DFT results

## Fe1 Hf2 Mn3 (R$\bar{3}$m, rhombohedral), uniaxial [0001] strain of +1%
HSE results
magnetic moment per atom: 1.82 μ_B/atom

## Nb2BSb (P63/mmc), on the lattice of Nb2BAs
HSE results
theoretical band gap: 0.00 eV

## Ca2 Cl5 Rb1 (Immm, orthorhombic), sheared by +1.2% between the [010] and [100] axes
r²SCAN results
strain-induced change in total energy: 0.098 meV atom⁻¹
shear component of the stress tensor: 0.096 GPa

## Na2PbHgCl6 (R3)
PET-MAD-S 1.6 (machine-learned potential) results
C$_{44}$: 9.02 GPa
highest Γ-point phonon frequency of the simulation cell: 239.0 cm⁻¹
Poisson's ratio (Voigt–Reuss–Hill average): 0.372
polycrystalline P-wave velocity: 3.015 km s⁻¹
polycrystalline transverse sound velocity: 1.359 km s⁻¹
Debye temperature (elastic): 152.2 K

## PdCo2InSb (P3m1)
MACE-MPA-0 (machine-learned potential) results
isotropic shear modulus μ (Hill approximation): 47.53 GPa
aggregate Young's modulus Y (VRH): 125.8 GPa
C$_{11}$: 192.6 GPa
C$_{12}$: 119.3 GPa
C$_{13}$: 66.48 GPa
C$_{33}$: 186.0 GPa

## delafossite copper(I) gallium oxide, +1.6% axial strain along [0001] at fixed cross-section
DFT-LDA results
lowest zone-center optical phonon frequency (negative if imaginary): 135.6 cm⁻¹
mean high-frequency relative permittivity: 6.026
static refractive index n(0) averaged over directions: 2.455
Δn (n$_{e}$ − n$_{o}$): -0.293

## MgHg3SSe2Te (Cm), -1.2% biaxial strain in the (100) plane
PBEsol0 results
theoretical min. direct gap: 1.346 eV

## Al3 P1 Sb2 (I$\bar{4}$m2, tetragonal), +1% (110) biaxial strain, out-of-plane dimension fixed
AM05 results
theoretical band gap: 0.77 eV

## Nb5Mo (Cmmm), -3.6% uniaxial strain along [010], other dimensions held
LDA (VWN) results
average DOS within approximately ±0.2 eV of the Fermi level: 1.171 states/eV per atom

## ZrSc7Sn4 (I-42m)
GGA-PBEsol results
bulk modulus K: 75 GPa

## As4 Mg1 Na2 Rb2 Zn3 (Fmm2, orthorhombic)
PET-OMat-S+D3(BJ) (machine-learned potential) results
lowest zone-center optical phonon frequency (negative if imaginary): 68.52 cm⁻¹

## tungsten mononitride (Pm$\bar{3}$m, cubic)
r²SCAN results
remark: without LO-TO splitting
highest-frequency Γ mode without LO–TO splitting: 600 cm⁻¹